Formula & Space group & System & Functional & Remark & Isotropic ²⁷Al HFCC [MHz] & ²⁷Al dipolar hyperfine coupling b (A$_∥$ = a$_{iso}$ + 2b) [MHz] \\
\hline
theta-Al$_2$O$_3$ & - & V$_\text{Al}$–V$_\text{O}$ pair, charge 0, spin 1/2, on the Al site with 4 O at a mean 1.77 Å and the O site with 3 Al at a mean 1.83 Å, about Cs symmetry, nucleus: Al with 4 O at 1.75 to 1.81 Å, 3.13 Å from the atom with the most spin, mean of 2 alike & HSE06 & the isotropic part lacks core polarization & -1.05 & 0.58 \\
wurtzite AlN & - & Ge$_\text{Al}$, charge 0, spin 1/2, about Cs symmetry, nucleus: Al with 4 N at 1.89 to 1.90 Å, 5.22 Å from the atom with the most spin, mean of 2 alike & PBEsol on HSE06 geometries & this charge is never the stable one; the isotropic part lacks core polarization & 12.1 & 0.26 \\
Si2N2O & Cmc21 & Al on Si's site next to a vacancy of O, charge 0, spin 1/2, about C1 symmetry, nucleus: Al with 3 N at 1.79 to 1.80 Å, part of the defect, 3.14 Å from the atom with the most spin & DD-PBE0 on HSE06 geometries & this charge is never the stable one; the isotropic part lacks core polarization & 63.9 & 12.0 \\